Computed values

* Ga2Fe6B in P-62m: r2SCAN K0 161 GPa
* Re4V5S in Cmcm: PBEsol K0 282 GPa
* Co2Fe3B2 in Cmmm: r2SCAN K0 212 GPa
* NiFeAs2 in Pmma: r2SCAN K0 113 GPa
* ordered ZrGe0.5Si0.5Se in P21/m: r2SCAN K0 104 GPa
* ramsdellite MnO2: r2SCAN+rVV10 K0 157 GPa [lab value: MnO2 (phase not stated): bulk modulus 340 GPa (polycrystal, adiabatic, Birch-Murnaghan fit, initial density 4.31 g/cm3, shock-wave Hugoniot)]
* PbInHf12Ge4C6 in P-6: r2SCAN K0 155 GPa
* GaBe2Cu2Ni in I4/mmm: r2SCAN K0 146 GPa
* ordered Mg0.5Cd0.5BeS2 in I-4: r2SCAN K0 76 GPa
* Al2GaIr4RbGe in P4/nmm: r2SCAN+rVV10 K0 48 GPa
* Ga16Ir15 in Fm-3m: r2SCAN K0 236 GPa
* Ca4Ni3O10 in Pbca: r2SCAN K0 126 GPa
* GaIn3Zn3As4Te3 in R3: r2SCAN+rVV10 K0 57 GPa
* SnGe2 in Imm2: r2SCAN K0 59 GPa
* AuKC in Cmcm: r2SCAN K0 35 GPa
* Sr3Ca3RhPd2 in P-62m: r2SCAN K0 37 GPa